Calculations on Ga₃BNAs₃ (Amm2, #38) with DFT-PBEsol yield a volume of 17.2 Å³/atom.
Calculations on CaGeTe₂ (R-3m, #166) (at 2 GPa) with DFT-r2SCAN yield a volume of 28.7 Å³/atom.
With DFT-r2SCAN, we obtain for Cd₄PbS₅ (I4/mmm, #139) a density of 6.283 g/cm³, a mean distance to the nearest neighbour of 2.691 Å, a lattice constant a of 3.962 Å, a lattice constant c of 27.52 Å and a mean distance from the Pb site to its 6 nearest neighbours of 2.835 Å.
Calculations on Cd4LaY (F-43m) (on the lattice of Mg4LaY) with DFT-PBEsol yield a density of states within about 0.2 eV of the Fermi level of 0.992 states/eV per atom.